Q: What does r2SCAN give for Mg1 O3 Zn2 in #9?
A: The band edge's slope at 300 K (conduction edge at a fixed lattice) is -0.19 meV/K, the band edge's zero point shift (conduction edge at a fixed lattice) is -103 meV and the band edge's shift at 300 K (conduction edge at a fixed lattice) is -134 meV.